Calculations on magnesium at the (101̄3)[12̄10] symmetric tilt grain boundary in hcp ruthenium (solute concentration at the boundary of 1 atom/0.67 nm²) with RPBE (remark: only its sign in r2SCAN was checked against measurements) yield a free-surface minus interface segregation energy per solute atom (Rice-Wang, negative = embrittling), with the most stable site on either fracture surface of -1.30 eV.